Computed values

With r2SCAN, against HSE06's band edges, we obtain for the point defect N_{Te} in Zn3BeTe4 (P-43m, #215) a defect's donor level, below the conduction-band bottom of 2.72 eV, a defect's acceptor level, above the valence-band top of 0.09 eV and a defect's deepest level, from the nearer band edge of 0.09 eV.